First-principles data

r²SCAN gives Si: silicon with 2 Al and 1 As added, and 1 Si removed, in charge state +2, structure 5f7b4d a relative energy (starting structure = 0) of -0.09 eV.